First-principles data

r2SCAN meta-GGA gives interstitial Cu at the Σ19 (331)[1-10] symmetric tilt grain boundary in diamond-cubic Si (charge 0, one solute atom per 0.97 nm²) (remark: not checked against measurements) a lowest segregation energy, referenced to an interstitial site in bulk Si (negative values favour segregation) of -0.32 eV.